{"formula": "CuAl", "sg": "Pnma", "xc": "r²SCAN", "root-mean-square displacement of Cu along one axis at 0 K [Å]": 0.044, "root-mean-square displacement of Al along one axis at 0 K [Å]": 0.053}
{"formula": "α-sodium disulphide", "xc": "r²SCAN", "root-mean-square displacement of Na along one axis at 0 K [Å]": 0.072, "root-mean-square displacement of S along one axis at 0 K [Å]": 0.062}
{"formula": "CaMgAg", "sg": "Pnma", "xc": "r²SCAN", "root-mean-square displacement of Ca along one axis at 0 K [Å]": 0.057, "root-mean-square displacement of Mg along one axis at 0 K [Å]": 0.064, "root-mean-square displacement of Ag along one axis at 0 K [Å]": 0.047}
{"formula": "CsZn4(BO3)3", "sg": "P2/c", "xc": "r²SCAN", "root-mean-square displacement of Cs along one axis at 0 K [Å]": 0.046, "root-mean-square displacement of Zn along one axis at 0 K [Å]": 0.044, "root-mean-square displacement of B along one axis at 0 K [Å]": 0.055, "root-mean-square displacement of O along one axis at 0 K [Å]": 0.062}
{"formula": "Y2CuP2O", "sg": "C2/m", "xc": "r²SCAN", "root-mean-square displacement of Y along one axis at 0 K [Å]": 0.037, "root-mean-square displacement of Cu along one axis at 0 K [Å]": 0.049, "root-mean-square displacement of P along one axis at 0 K [Å]": 0.049, "root-mean-square displacement of O along one axis at 0 K [Å]": 0.055}
{"formula": "La2AlN3", "sg": "C2/c", "xc": "r²SCAN", "root-mean-square displacement of La along one axis at 0 K [Å]": 0.034, "root-mean-square displacement of Al along one axis at 0 K [Å]": 0.042, "root-mean-square displacement of N along one axis at 0 K [Å]": 0.060}
{"formula": "L12 TiPt3", "xc": "r²SCAN", "root-mean-square displacement of Ti along one axis at 0 K [Å]": 0.043, "root-mean-square displacement of Pt along one axis at 0 K [Å]": 0.029}
{"formula": "NiRuSbO6", "sg": "P-31c", "xc": "r²SCAN+U", "root-mean-square displacement of Ni along one axis at 0 K [Å]": 0.041, "root-mean-square displacement of Ru along one axis at 0 K [Å]": 0.030, "root-mean-square displacement of Sb along one axis at 0 K [Å]": 0.030, "root-mean-square displacement of O along one axis at 0 K [Å]": 0.052}